First-principles data

Within HSE06, O$_{10}$Ta$_{3}$V [Pm, no. 6] (at p = 8 GPa) is found to have a calculated minimum direct band gap of 2.546 eV.